[r2SCANh] Zn15SnSi16As16P16 (C2): net magnetization = 0.0 μB per atom
[r2SCAN+U] Li4Ni3Sn3Nb2O16 (Cm): net magnetization = 0.0 μB per atom
[a thermal average over PBEsol's bands (fitted to HSE06's, with spin-orbit coupling)] ZnHfN2 (P3m1), carriers: electrons: electron conductivity effective mass (HSE06) = 0.875 m_0
[r²SCAN] Nb₄ZnGaC₂ (No. 187): calculated bandgap = 0.0 eV
[r²SCAN] NbOs (No. 221), (110) facet: work function Φ = 4.3 eV
[GGA-PBEsol] Zr₅Sn₃O (No. 193), (101̄2) facet: surface energy = 1.6 J/m2
[r²SCAN] ScReAl (Cmcm), (011) surface: work function Φ = 3.8 eV
[r²SCAN] SrAs₂O₆ (No. 193): enthalpy of formation = -1.9 eV atom⁻¹